## organosilicate glass (SiCOH) with CH3/Si = 1 (Si22C22O33H66 model), reaction Si-CH3 + CH3OH → Si-OCH3 + CH4 of one molecule with one Si-CH3 bond, at one 1.84 Å bond picked for a low transition state, with the attacked Si bonded to 3 O and 1 C, and the leaving C to 3 H and 1 Si at angles of 111°, 111° and 112° to the bond, in the product
r²SCAN+rVV10 results
remark: the glass is a bond-switching model
separation between the Si under attack and the incoming molecule's O: 1.62 angstrom